Computed values

Interstitial Mg in zinc-blende CdTe [F-43m] was studied in HSE06 hybrid DFT, where its Mg–Te nearest-neighbour bond length for charge +2 equals 2.78 angstrom.